acid hydrolysis of the Si-O bond in Si(OH)$_3$-OH by aqueous H$_3$O⁺, no further explicit waters, etchant at 1 mol/L, associative path by r2SCAN-D4/SMD//B3LYP-D4 (remark: this method missed its lab check; with so few waters the separated reactants lie too high, so the etchant seems too reactive) → Gibbs free energy of the reactant complex relative to the separated reactants at 25 °C -6.6 kJ mol⁻¹, free energy of the Si–O bond-forming transition state TS1 relative to the isolated reactants at 25 °C 45.2 kJ mol⁻¹, free energy of the adduct intermediate relative to the isolated reactants at 25 °C 25.8 kJ mol⁻¹, Gibbs energy at 25 °C of the second transition state, where the silicon–oxygen bond breaks, referenced to infinitely separated reactants 44.7 kJ mol⁻¹, free energy of the product complex with respect to the isolated reactants at 25 °C -6.0 kJ mol⁻¹
monoclinic ZrO2 [P21/c], Hf on Zr's site next to Mg on Zr's site, charge 0, atom: O with 1 O at 1.49 Å, 1 Mg at 2.06 Å and 1 Zr at 2.22 Å, 2.1 Å from the defect by r²SCAN → ground-state Bader charge of O -0.75 e, defect-induced change in the Bader charge on oxygen 0.55 e
A-type La$_2$O$_3$, oxygen-germanium pair ($\mathrm{O_{i}}$–$\mathrm{Ge_{La}}$), charge -1, C1 but nearly Cs symmetry, local vibrational mode: the 2nd highest of 5, mostly of atoms other than the defect's O by r²SCAN (remark: its lab check passed, but had no case like this; the structure may be metastable in r2SCAN; the structure changed as it relaxed) → ω$_{harm}$ 673 cm^-1
amorphous Ga-Zn oxide (Ga:Zn = 1:5), Zn atom (with a share of the trapped electrons; neighbours O at 2.01, 2.04 and 2.05 Å; nearest metal Ga at 2.46 Å; 1.75 Å from the defect) at an O vacancy holding one H (charge -1; as H on metal; the missing O was bonded to 1 Ga and 3 Zn; nearest metals Ga at 1.6 Å, Zn at 1.7 Å, Zn at 2.1 Å, Zn at 2.2 Å and Zn at 3.0 Å) by HSE06 ΔSCF on r2SCAN geometries (remark: not checked against measurements; a learned potential made the glass; it may ionize in a larger cell; metals trap two of the electrons, and in HSE06 such forms are almost never as stable as charge +1; without the cell's charged background, about 0.2 eV higher per unit of positive charge) → Zn 2p core-level binding energy shift relative to the Zn average in the defect-free film -0.51 eV
amorphous Ga-Zn oxide (Ga:Zn = 1:1), Zn atom (bonded to 4 O at 1.91 to 2.08 Å), defect-free, quenched sample 4 by r2SCAN with semicore states (remark: such values missed their lab check; a learned potential made the glass) → ⁶⁷Zn quadrupole coupling constant (C_Q) 23.9 MHz
amorphous indium zinc oxide with an atomic In:Zn ratio of 1:1, O atom (bonded to 1 In and 3 Zn; 3.53 Å from the defect) at an O vacancy (charge +2; the missing O was bonded to 2 In and 2 Zn; nearest metals In at 2.2 Å, Zn at 2.3 Å, Zn at 2.5 Å, In at 2.7 Å and Zn at 2.9 Å) by HSE06 on r2SCAN geometries (remark: such values missed their lab check; a learned potential made the glass; includes a lasting rearrangement of the glass) → ¹⁷O quadrupole coupling C_Q (eQV_zz/h) -2.76 MHz
polar orthorhombic (Pca21) HfO2 with Y on 6.25% of the cation sites and compensating vacancies on 1.56% of the O sites, (111) film at +1% biaxial strain, one quasi-random Hf30Y2O63 cell, uniform polarization reversal with the polar and spacer layers swapping roles by GGA-PBEsol (remark: the same calculation in r2SCAN+rVV10 missed its lab check; another path to the same state is lower; real films switch at far lower fields) → E$_c$,int from the path's maximum slope, forward direction 16.2 MV/cm, backward intrinsic coercive field (maximum-slope estimate from the switching path) 13.5 MV/cm
hexagonal InP [P6$_3$mc, No. 186], wurtzite structure, in tension along [0001], other stresses relaxed by r²SCAN → transverse strain along [2$\bar{1}$$\bar{1}$0] at 1% tensile strain -0.2 %, transverse strain along [2$\bar{1}$$\bar{1}$0] at 2.5% tensile strain -0.5 %, transverse strain along [2$\bar{1}$$\bar{1}$0] at 5% tensile strain -1.0 %, transverse strain along [2$\bar{1}$$\bar{1}$0] at 7.5% tensile strain -1.3 %, transverse strain along [2$\bar{1}$$\bar{1}$0] at 10% tensile strain -1.6 %, transverse strain along [2$\bar{1}$$\bar{1}$0] at 12.5% tensile strain -1.8 %
CH$_3$C(CH$_2$)NH$_2$(ads) → CH$_3$C(CH)NH$_2$(ads) + H(ads) on CoSi$_2$(110) with mixed Co/Si termination by rev-vdW-DF2 (remark: this method missed its lab check) → activation barrier relative to the adsorbed reactant 1.05 eV, saddle-point energy with respect to the gaseous reactant -0.62 eV
layered hexagonal Zn$_{0.67}$Mg$_{0.33}$O with its layers held flat and S on 8.33% of the anion sites, stress-free, one quasi-random Zn32Mg16O44S4 cell by DFT-LDA (remark: not checked against measurements) → relative energy (wurtzite phase = 0) 98.5 meV per formula unit
B diffusion into the Si/Ti-terminated Ti$_5$Si$_3$(0001) surface, 2.1 B atoms/nm², from its most stable site on the surface to that up to 2.15 Å deep by rev-vdW-DF2 (remark: not checked against measurements) → E$_a$ (overall, without ZPE) 0.27 eV, zero-point energy correction to the barrier -0.01 eV, pre-exponential factor at 300 °C 6.2e+12 s⁻¹
polar orthorhombic (Pca21) Hf$_{0.5}$Zr$_{0.5}$O$_2$ with Tb on 6.25% of the cation sites and compensating vacancies on 1.56% of the O sites, stress-free, one quasi-random Hf15Zr15Tb2O63 cell, uniform polarization reversal through the tetragonal structure by r²SCAN (remark: not checked against measurements) → activation barrier for ferroelectric switching 49.0 meV per formula unit, relative energy of the reversed state (initial state = 0, dopants not redistributed) 19.4 meV per formula unit, spontaneous polarization P$_s$ (half the switched charge along c) 47.1 μC/cm2
zinc-blende GaP, zirconium at the gallium position ($\mathrm{Zr_{Ga}}$), net spin 1 μB at charge 0 and 2 μB at charge -1 by r²SCAN (remark: such values missed their lab check) → E$_{rel}$ (q = 0, from the q = -1 geometry) 0.07 eV, mean number of phonons emitted (Huang–Rhys factor) on relaxing in charge state 0 from the charge -1 geometry 2.7, effective phonon energy at charge 0, 0/-1 configuration coordinate 19 meV, E$_{rel}$ (q = -1, from the q = 0 geometry) 0.07 eV, mean number of phonons emitted (Huang–Rhys factor) on relaxing in charge state -1 from the charge 0 geometry 2.7, effective phonon energy at charge -1, 0/-1 configuration coordinate 19 meV
hydrolysis of the Si-H bond of Si(GeH$_3$)$_3$-H (a cluster model of SiGe) by water assisted by NH$_3$ in aqueous solution, 3 further explicit waters, etchant at 1 mol/L, associative path by r2SCAN-D4/SMD//B3LYP-D4 (remark: this method missed its lab check) → Gibbs free energy of activation ΔG‡ at 25 °C for the greatest climb from the reactants or any previously reached minimum 89.7 kJ mol⁻¹, log10 of the per-bond transition state theory rate in s⁻¹ at 25 °C in 1 M etchant -2.9
CH$_3$-covered Rh(100), 1.16 nm² cell by r2SCAN+rVV10//rev-vdW-DF2 (remark: a forced packing, past saturation) → mean adsorption energy per adsorbate at 11.2 per nm² (negative values mean binding) -1.60 eV
clean MgO(100), gain peak (mostly the umbrella of CH3 bonded to Si) in the infrared difference spectrum (after less before, reacting groups only, field normal to the surface, 20 cm-1 line width) of the step SiMe3(NMe2) → SiMe3* + NMe2*, 1.4 nm² cell by r2SCAN+rVV10 (remark: such values missed their lab check in r2SCAN+rVV10; the product may have lower forms) → harmonic vibrational wavenumber ν̃ 1271 cm^-1
(111) face of bare nickel, ordered monolayer of the phosphonic acid C11H26NO3P (R-PO(OH)2 → RPO3H* + ½ H2, R = 11-aminoundecyl), 3.21 molecules per nm², 1 per cell by r2SCAN+rVV10 on rev-vdW-DF2 geometries (remark: not checked against measurements) → ΔE$_{rxn}$ per molecule (vs uncoated surface + gas, negative if favourable) -2.82 eV, substrate work function before coating 5.01 eV
3C-SiC, beryllium at the silicon position ($\mathrm{Be_{Si}}$), 3C polytype, charge 0, spin 1, about C2v symmetry, nucleus: C with 1 Be at 1.79 Å and 3 Si at 1.86 to 1.87 Å, 3.16 Å from the atom with the most spin, mean of 2 alike by PBEsol on HSE06 geometries → A$_{iso}$(¹³C) 6.18 MHz, dipolar ¹³C hyperfine coupling constant T (A∥ = a$_{iso}$ + 2T) 4.03 MHz, spin density integrated over the atom's Voronoi cell 0.114 electrons
beta-Ga$_2$O$_3$, oxygen-hydrogen pair ($\mathrm{O_{i}}$–$\mathrm{H_{i}}$), net spin 0 μB at charge +1 and 1 μB at charge 0 by DD-r2SCAN (remark: a lower electronic state was found; one charge is never the lowest (negative U); one vibration describes it poorly; such values missed their lab check) → mean number of phonons emitted (Huang–Rhys factor) on relaxing in charge state +1 from the charge 0 geometry 75, effective phonon energy at charge +1, +1/0 configuration coordinate 45 meV, effective phonon energy at charge 0, +1/0 configuration coordinate 44 meV
diamond (C), sodium at a substitutional site ($\mathrm{Na_{C}}$), net spin 3 μB at charge 0 and 2 μB at charge -1 by HISS (remark: the spin is unsure; such values missed their lab check) → luminescence band width at 0 K for capture of an electron by the defect with charge 0 0.25 eV, free-to-bound emission linewidth at 0 K (hole capture in charge state -1) 0.11 eV
WS$_2$, PKA on the W sublattice, 2H polytype, bonded to 6 S, 150-atom cell at 0 K, at r2SCAN+rVV10's lattice, kicked along [1 -0.71 -0.29 -0.73], 24° from pointing at a bonded neighbour, on a line that passes 1.0 Å from the S atom 2.2 Å ahead by r2SCAN molecular dynamics → highest kinetic energy reached by any atom except the primary knock-on atom after a recoil of 6.91 eV 1.4 eV, highest kinetic energy reached by any atom except the primary knock-on atom after a recoil of 11.9 eV 2.7 eV, highest kinetic energy reached by any atom except the primary knock-on atom after a recoil of 17.2 eV 3.9 eV, highest kinetic energy reached by any atom except the primary knock-on atom after a recoil of 18.8 eV 4.3 eV, highest kinetic energy reached by any atom except the primary knock-on atom after a recoil of 20.6 eV 4.8 eV
alpha-GaN, lithium-arsenic pair ($\mathrm{Li_{Ga}}$–$\mathrm{As_{N}}$), charge 0, atom: As with 3 Ga at 2.34 to 2.35 Å, 1 Li at 2.39 Å and 3 N at 2.82 to 2.89 Å, part of the defect by r2SCAN ΔSCF (remark: such values missed their lab check; HSE06 may give another structure; less sure, as charge may have moved towards the hole) → As 3d XPS chemical shift vs. As on the Ga site (q = +2) -4.37 eV, final-state component of the As 3d CLS (vs. As_Ga with q = +2) -0.65 eV
($\bar{1}$11)-oriented monoclinic HfO$_2$ after surface hydroxylation (2.3 × 10¹⁴ terminal and 2.3 × 10¹⁴ bridging OH groups/cm²), W atom (in Cl5W; bonded to 5 Cl, and to O of the surface) of reacted WCl6 (split into Cl5W (on Hf and O) and Cl (on Hf)), coverage 0.76 per nm² by HSE06 ΔSCF on r2SCAN+rVV10 geometries (remark: its lab check passed, but had no case like this; its calibration, in a metal, may not carry over; other products may be lower; less sure, as electrons probably drifted into a level that the hole pulls down; functionals disagree widely; less sure for a transition metal in a compound) → E$_B$(W 4f7/2) (adsorbate-free surface E$_{vac}$ = 0, calibrated to one experimental line) 41.55 eV
gas-phase dissociation CoCp(C2Me2)(CO) → CoCp(C2Me2) + CO, C2Me2: 2-butyne by ωB97M-V//ωB97X-D3(BJ) (remark: not checked against measurements; the double hybrid and the other functionals disagree; a ground state's spin is unsure) → bond strength (BDE, 0 K) 0.56 eV